Computed values

r2SCAN+rVV10 on r2SCAN geometries gives cleavage through a sheet of Sc on Ru sites in the (0001) plane of Ru [P63/mmc] (3.95 Sc per nm² or 1 per 4 primitive cells of the plane, neutral cell, cut between atomic planes 2.13 Å apart) (remark: the same calculation in r2SCAN missed its lab check) an E_seg per Sc atom (bulk → relaxed cleavage surface, negative values weaken cohesion) of -1.26 eV and a relative change in relaxed cleavage energy compared with the pristine crystal of -12.2 %.